Calculated properties

Task: estimate the DFT (PBE) result for rhombohedral Cu4LaSr2 (R-3m).
Answer: average volume per atom 27.0 Å3/atom

Task: estimate the DFT (PBE) result for monoclinic Zr2KSe4 (P2/m).
Answer: average volume per atom 29.2 Å3/atom